First-principles data

When Cd on Si's site in 4H-SiC (P63mc) (4H polytype, hexagonal (h) Si site, charge -2, no free-carrier scattering, 1e20 defects/cm³, averaged over directions) is calculated with HSE06 (partly with r²SCAN force constants) + T-matrix and Boltzmann transport (remark: the same calculation in r2SCAN missed its lab check on dopants that give free carriers; the defect's scattering is probably a little low; from a small supercell, whose images affect the defect strongly), the decrease in the lattice contribution to the thermal conductivity at 300 K is 64 % and the added lattice thermal resistivity Δ(1/κ$_{L}$) at 300 K is 3.8 m K/kW.